Calculations on a defect pair of F at the N position and Li at the Ga position in wurtzite GaN (charge +1, spin 1/2, about Cs symmetry, nucleus: Ga with 4 N at 1.92 to 1.96 Å, 1.95 Å from the atom with the most spin, mean of 2 alike) with DD-PBE0 on HSE06 geometries (remark: the isotropic part lacks core polarization) yield an A$_{iso}$(⁶⁹Ga) of -88.4 MHz and an axial hyperfine coupling constant b of ⁶⁹Ga (with A∥ = a + 2b) of 1.01 MHz.
Calculations on a defect pair of Sn at the Ga position and a native O interstitial in monoclinic Ga$_{2}$O$_{3}$ (charge 0, spin 1/2, on the Ga site with 6 O at a mean 2.00 Å, about C1 symmetry, nucleus: Ga with 6 O at 1.86 to 2.20 Å, 3.37 Å from the atom with the most spin) with DD-PBE0 on HSE06 geometries (remark: this charge is never the stable one; the isotropic part lacks core polarization) yield an A$_{iso}$(⁶⁹Ga) of -27.2 MHz and an axial hyperfine coupling constant b of ⁶⁹Ga (with A∥ = a + 2b) of 0.64 MHz.